compound  space group  case  theory  remark  result  lab value
HfSSe  P3m1, trigonal  -  LDA  -  volume 22 Å³ per atom  -
ordered InTe0.25Se0.25S0.5  P3m1, trigonal  -  r2SCAN+D3(BJ)  -  lattice constant a 4.025 Å; lattice constant c 16.76 Å; density 5.154 g/cm³; mean distance to the nearest neighbour 2.637 Å  -
scandium nitride  Fm-3m, cubic  -  PBE  -  Poisson's ratio (Hill average) 0.192; longitudinal speed of sound in a polycrystal 9.764 km/s; transverse speed of sound in a polycrystal 6.031 km/s; elastic Debye temperature 877.4 K  Debye temperature = 721 K
lanthanum lutetium hydride LaLuH6  R-3m, rhombohedral  -  WC  doubtful  density of states within about 0.2 eV of the Fermi level 0.040 states/eV per atom  -
GaSnSbTe4  -  2D sheet  PBE  doubtful: the gap is so narrow that the bands may be crossed or inverted  calculated smallest direct gap 0.417 eV  -
Hf2Si2PI  P4mm  +1% uniaxial strain along [001]  SevenNet-0 (machine-learned potential)  doubtful: it relaxed to a cell whose proportions differ from the given one's by over 8%  volume 21 Å³ per atom  -
iridium molybdenum oxide IrMoO5  Amm2, orthorhombic  +3% biaxial strain in the (001) plane  MACE-MPA-0 (machine-learned potential)  -  volume 14 Å³ per atom  -
intermetallic Cu2SnPd  P-6m2, hexagonal  -  PBE  without LO-TO splitting  top optical phonon 260 cm⁻¹  -